PBEsol gives In$_{2}$Sc$_{3}$GaN$_{6}$ (Cm) a ρ$_{calc}$ of 5.093 g/cm3, an average nearest-neighbor distance of 2.055 angstrom, a unit cell dimension a of 18.12 angstrom, a lattice constant b of 3.468 angstrom, a c of 5.378 angstrom and a lattice parameter β (conventional cell) of 90.11 degrees. PBEsol gives Pt$_{4}$Ni$_{3}$PdSi$_{8}$ (Pm) a ρ$_{calc}$ of 9.727 g/cm3, an average nearest-neighbor distance of 2.350 angstrom, a unit cell dimension a of 5.389 angstrom, a lattice constant b of 3.480 angstrom, a c of 11.72 angstrom and a lattice parameter β (conventional cell) of 90.32 degrees. PBEsol gives Ca$_{3}$Pb (Pm-3m) a ρ$_{calc}$ of 4.364 g/cm3, an average nearest-neighbor distance of 3.532 angstrom, a unit cell dimension a of 4.995 angstrom, an average distance from Ca to its 12 nearest neighbors of 3.532 angstrom and an average distance from Pb to its 12 nearest neighbors of 3.532 angstrom. PBE+D3(BJ) predicts that SnSiGe2S4Se4 (Pm) has a ρ$_{calc}$ of 4.779 g/cm3, an average nearest-neighbor distance of 2.459 angstrom, a unit cell dimension a of 6.150 angstrom, a lattice constant b of 3.517 angstrom, a c of 11.82 angstrom and a lattice parameter β (conventional cell) of 90.18 degrees.